{"formula": "CdAg2GeS3Se", "sg": "Cm, no. 8", "xc": "PBEsol+D3(BJ)", "remark": "doubtful", "orientationally averaged effective hole mass (harmonic average) [m_0]": 0.187}
{"formula": "Al2Te3", "sg": "I41md", "xc": "DFT (PBEsol)", "orientationally averaged effective hole mass (harmonic average) [m_0]": 0.371, "G_VRH [GPa]": 10.43, "Hill-averaged Young's modulus [GPa]": 26.33, "C11 [GPa]": 49.81, "C12 [GPa]": 11.19}
{"formula": "VTlF8", "sg": "Amm2, no. 38", "case": "uniaxial [001] strain of +1%", "xc": "DFT (PBEsol)", "remark": "doubtful", "orientationally averaged effective hole mass (harmonic average) [m_0]": 0.885}
{"formula": "HfAg3Br7", "sg": "Cm, no. 8", "xc": "r2SCAN meta-GGA", "orientationally averaged effective hole mass (harmonic average) [m_0]": 1.611}
{"formula": "C16H11IO", "sg": "P1, no. 1", "xc": "r²SCAN+D3(BJ)", "orientationally averaged effective hole mass (harmonic average) [m_0]": 2.393}
{"formula": "C20H8S2", "sg": "P21/c, no. 14", "xc": "r²SCAN+D3(BJ)-ATM", "remark": "doubtful", "orientationally averaged effective hole mass (harmonic average) [m_0]": 2.689}
{"formula": "AlIn4P2Sb3", "sg": "C2, no. 5", "case": "shear strain of +3.6% between the [001] and [010] directions", "xc": "r2SCAN meta-GGA", "orientationally averaged effective hole mass (harmonic average) [m_0]": 0.120, "E(ε) − E(0) [meV/atom]": 4.507, "shearing stress (τ) [GPa]": 1.347}
{"formula": "Nb2SrO6", "sg": "P-31m, no. 162", "case": "biaxially strained by -0.8% in the (0001) plane", "xc": "HSE06 hybrid DFT", "remark": "doubtful", "orientationally averaged effective hole mass (harmonic average) [m_0]": 1.299}